Simulation summary

According to r2SCAN with HSE06 band edges, substitutional lithium on the strontium site in B₆HfO₁₈Sr₇ in No. 148 (on the 18f position with (x, y, z) = (0.04, 0.46, 0.32)) (remark: further charges may be stable) has an emission FWHM at 300 K for electron capture in charge state 0 of 0.84 eV. At the DFT-r2SCAN level, a neutral vacancy on the yttrium sublattice in yttrium nickel silicide (YNi₂Si) in No. 62 (μ_Y at the Y-rich limit) shows a defect formation energy of 3.4 eV. According to DFT-HSE06, interstitial magnesium in magnesium orthotellurate (Mg₃TeO₆) in No. 146 (remark: further charges may be stable) has a (0/2+) level relative to the valence band maximum of 3.83 eV and a (0/2+) level's depth below the conduction band minimum of 1.21 eV. According to DFT-r2SCAN, the (0001) surface of Li3LaAs2 in P-3m1 (ending in half a plane of Li over Li and As, from the bulk band edges) has an E_vac − E_CBM of 2.4 eV. According to DFT-r2SCAN, the (001) facet of telluropalladinite (Pd₉Te₄) (outermost layer Pd, subsurface Pd and Pd) has a half the trace of the surface stress tensor (tensile positive) of -0.4 N/m. According to r2SCAN+rVV10, the (210) facet of strontium lanthanum phosphide (Sr₃LaP₃) in No. 198 (outermost layer SrLa, subsurface P, from the bulk band edges) has an ionisation energy of 3.2 eV. At the DFT-r2SCAN level, the (01-18) facet of Al₂B₂O₇Sr in No. 167 (outermost layer O, subsurface Al) shows an energy of occupied surface states above the valence band maximum of 0.56 eV and a half the trace of the surface stress tensor (tensile positive) of 1.4 N/m. At the DFT-HSE06 level, the (001) facet of barium ruthenium oxide (Ba₂Ru₇O₁₈) in No. 2 (outermost layer O, subsurface Ba, from the bulk band edges) shows an E_vac − E_CBM of 4.3 eV. According to DFT-HSE06, the (101) facet of Br₄Cs₂I₂Pd in No. 139 (outermost layer half a plane of I, subsurface Cs, from the bulk band edges) has an ionisation energy of 6.1 eV. According to r2SCAN with HSE06 band edges, Li on Cd's site in Cu2CdSiSe3S in Cm (in the growth that favours it most) has a formation energy with the Fermi level at midgap of 0.00 eV. According to DFT-HSE06, C on N's site next to Si on N's site in β-Si3N4 in P63/m (remark: the host may rearrange around C_N–Si_N(+4); C_N–Si_N(+4) may not be converged) has a binding energy of the complex for Fermi level at the valence band maximum (isolated defects minus complex) of 0.85 eV. According to r2SCAN with HSE06 band edges, a vacancy on the sulfur sublattice in Ca₂P₂S₆ in No. 14 (4e site (0.27, 0.69, 0.95)) (remark: further charges may be stable) has an unpaired-spin count for q = +2 of 0.00, an unpaired-spin count for q = +1 of 1 and an unpaired-spin count for q = 0 of 0.00. According to r2SCAN+rVV10 with HSE06 band edges, hydrogen in an interstitial position in strontium terbium aluminum selenide (Sr₂TbAlSe₅) in No. 36 (remark: 4f levels left out) has a (-/+) level relative to the valence band maximum of 1.66 eV and a (-/+) level's depth below the conduction band minimum of 0.80 eV. According to DFT-HSE06, F vacancy in KSc2F7 in Cmmm (site 8q at 0.19 0.14 0.5) (remark: further charges may be stable) has a (0/+) level relative to the valence band maximum of 7.50 eV, a (0/+) level's depth below the conduction band minimum of 0.84 eV, a (-/0) level relative to the valence band maximum of 8.33 eV and a (-/0) level's depth below the conduction band minimum of 0.01 eV. At the r2SCAN+rVV10 level, a random alloy of ScSb0.233As0.767 in Fm-3m shows a formation energy per atom of -1.5 eV/atom. According to DFT-r2SCAN, the (101) facet of scandium phosphide (Sc₃P₂) in No. 62 (outermost layer Sc, subsurface Sc and ScP₂) has a half the trace of the surface stress tensor (tensile positive) of 0.7 N/m.